We ran rev-vdW-DF2 on the band of the symmetric C-H stretch of CH3 bonded to C (the lower in wavenumber of 2 such; one mode per cell) at the reacting site before the step (O)2Hf(NEtMe)2* + H2O → (O)2Hf(NEtMe)(OH)* + HNEtMe (earlier: Hf(NEtMe)4 binds at O-H and loses NEtMe as HNEtMe, then the grafted group loses NEtMe as HNEtMe to another O-H) on amorphous SiO2 with 4.1 OH per nm² (1.5 nm² cell) (remark: not checked against measurements; one small patch, and a learned potential made the glass) and found that its IIR per cell (E ⊥ surface) is 9.8 km/mol.